Calculated properties

- wurtzite-stannite CdCu2SiS4, +0.75% (010) biaxial strain: HSE06 distance from S to its farthest first-shell neighbor 2.577 Å, out-of-plane strain normal to (010) -0.669 %
- CaTaNO2 [P4mm]: WC effective mass of electrons 0.53 m_0